Calculated properties

Compound  Symmetry  System  Functional  Remark  Result
bixbyite yttria  -  Cd_Y, site 8a, first coordination shell 6 × O, average site–O distance 2.28 Å  HSE06 hybrid DFT  this charge state isn't settled  distance from the Cd atom to its nearest neighbour, O (charge +1) 2.24 Å; displacement of the Cd atom from the lattice site (charge +1) 0.00 Å; distance from the Cd atom to its nearest neighbour, O (charge -1) 2.36 Å; displacement of the Cd atom from the lattice site (charge -1) 0.01 Å; distance from the Cd atom to its nearest neighbour, O (charge -3) 2.65 Å; displacement of the Cd atom from the lattice site (charge -3) 0.79 Å
hafnia (HfO2)  #29  Cd_Hf  r2SCAN meta-GGA  -  distance from the Cd atom to its nearest neighbour, O (charge 0) 2.13 Å; displacement of the Cd atom from the lattice site (charge 0) 0.07 Å; distance from the Cd atom to its nearest neighbour, O (charge -1) 2.13 Å; displacement of the Cd atom from the lattice site (charge -1) 0.05 Å
polar orthorhombic zirconium dioxide  -  Cd_Zr  HSE06 hybrid DFT  -  distance from the Cd atom to its nearest neighbour, O (charge 0) 2.13 Å; displacement of the Cd atom from the lattice site (charge 0) 0.10 Å; distance from the Cd atom to its nearest neighbour, O (charge -2) 2.16 Å; displacement of the Cd atom from the lattice site (charge -2) 0.07 Å
rock-salt magnesia  -  Cd_Mg  HSE06 hybrid DFT  this charge state isn't settled  distance from the Cd atom to its nearest neighbour, O (charge +2) 2.13 Å; displacement of the Cd atom from the lattice site (charge +2) 0.00 Å; distance from the Cd atom to its nearest neighbour, O (charge 0) 2.22 Å; displacement of the Cd atom from the lattice site (charge 0) 0.00 Å
B-tantala  -  Cd_Ta  r2SCAN meta-GGA  -  distance from the Cd atom to its nearest neighbour, O (charge +3) 2.09 Å; displacement of the Cd atom from the lattice site (charge +3) 0.15 Å; distance from the Cd atom to its nearest neighbour, O (charge +2) 2.13 Å; displacement of the Cd atom from the lattice site (charge +2) 0.31 Å; distance from the Cd atom to its nearest neighbour, O (charge +1) 2.12 Å; displacement of the Cd atom from the lattice site (charge +1) 0.19 Å
bixbyite indium(III) oxide  #206  Cd_In, Wyckoff position 24d, coordinated by 6 O at an average distance of 2.19 Å  DD-RSH-CAM  this charge state isn't settled  distance from the Cd atom to its nearest neighbour, O (charge +1) 2.15 Å; displacement of the Cd atom from the lattice site (charge +1) 0.13 Å; distance from the Cd atom to its nearest neighbour, O (charge -1) 2.23 Å; displacement of the Cd atom from the lattice site (charge -1) 0.02 Å